GaAl2N2P (P3m1), neutral N vacancy (next to 1 Al and 3 Ga), 24-atom cell / HISS / density of states within about 0.4 eV of the Fermi level 0.115 states/eV per atom